Calculated properties

DFT (r2SCAN) predicts that a Ti$_{3}$Ge$_{2}$(100) slab [P4/mbm] (6.7 Å film) has a surface energy of 2.38 J/m². HISS predicts that the (10-11) surface of Sn4SbP2 [R-3m] (10.5 Å film) (remark: doubtful: it includes the strain energy of another functional's geometry) has a surface energy of 0.41 J/m². DFT (LDA) predicts that a Zr$_{4}$Al(110) slab [I4/m] (9.9 Å film) (remark: doubtful: it includes the strain energy of another functional's geometry) has a surface energy of 2.29 J/m². HSEsol predicts that a Ti$_{2}$Nb$_{3}$N$_{5}$(010) slab [C2/m] (4.3 Å film) (remark: doubtful: it includes the strain energy of another functional's geometry) has a surface energy of 1.54 J/m². DFT (r2SCAN) gives a La$_{3}$In$_{2}$Ge(10-10) slab [P-3m1] (9.3 Å film) a surface energy of 0.88 J/m². DFT-PBEsol gives a K$_{2}$NaIrH$_{6}$(110) slab [Fm-3m] (11.3 Å film) a surface energy of 0.46 J/m². MACE-MPA-0 (machine-learned potential) predicts that a HfOsAs(10-10) slab [P-62m] (22.5 Å film) has a surface energy of 1.87 J/m². DFT-PBEsol predicts that the (10-11) surface of Pd2AgSn4 [R-3m] (7.5 Å film) has a surface energy of 0.75 J/m².